| Formula | Symmetry | Functional | Result |
|---|---|---|---|
| Zn2SnTe4 | No. 111 | r2SCAN+rVV10 | Zn 3d partial density of states at the Fermi level per eV per Zn atom 0.00; Sn 5s partial density of states at the Fermi level per eV per Sn atom 0.001; Sn 5p partial density of states at the Fermi level per eV per Sn atom 0.001; Te 5s partial density of states at the Fermi level per eV per Te atom 0.00; Te 5p partial density of states at the Fermi level per eV per Te atom 0.008 |
| ScAuAl4Ge2 | No. 166 | r²SCAN | unscreened free-carrier plasma energy ħω_p 4.00 eV; smallest principal Drude plasma energy ħω_p 2.21 eV; lowest plasmon excitation energy 16.02 eV; solar absorptance of an opaque sample 49 %; VLT (10 nm film) 18 %; hyperbolic spectral bandwidth Δ(ħω) 0.10 eV |
| CaPtRhO6 | No. 163 | r²SCAN | Fermi-level density of states 0.12 per eV per atom |
| ScZnAlSn | Pmmm | r²SCAN | absorptive part of the interband relative permittivity at 0.5 eV 24; absorptive part of the interband relative permittivity at 0.75 eV 19; absorptive part of the interband relative permittivity at 1 eV 19; absorptive part of the interband relative permittivity at 1.25 eV 25; absorptive part of the interband relative permittivity at 1.5 eV 27; absorptive part of the interband relative permittivity at 2 eV 34 |
| Ni2AuGe4 | R-3m | r²SCAN | absorptive part of the interband relative permittivity at 3 eV 19; absorptive part of the interband relative permittivity at 5 eV 8.6 |
| Na2BO2(OH) | No. 62 | r²SCAN | a-axis hole effective mass 1.9 m0; hole eff. mass (c direction) 3.6 m0; hole effective mass along the b axis 38 m0 |
| Y2Ir3AuSi4 | P-4m2 | r²SCAN | ⟨V_Bader⟩(Y) 14.6 Å^3; ⟨V_Bader⟩(Ir) 24.7 Å^3; ⟨V_Bader⟩(Au) 21.1 Å^3; ⟨V_Bader⟩(Si) 11.5 Å^3 |
| BaMn3O6 | C2/m | r2SCAN+U | Ba 5d partial density of states at the Fermi level per eV per Ba atom 0.004; Mn 3d partial density of states at the Fermi level per eV per Mn atom 0.20; O 2p partial density of states at the Fermi level per eV per O atom 0.10 |